Simulation summary

r²SCAN+rVV10 run on free-standing (0001) film of 4 cation layers cut from hexagonal (P-3m1) La2O3, p(2×2), 3 NH on O sites on each face per 53 Å² cell, hkl on a = 3.9, b = 3.9, c = 6.1 Å (remark: not checked against measurements) finished: surface stress along the 7.86 Å cell edge (tensile positive) = 1.39 N/m, surface stress ⊥ 7.86 Å cell edge (+ tensile, − compressive) = 1.42 N/m, magnitude of the shear component of the surface stress along the 7.86 Å axis = 0.00 N/m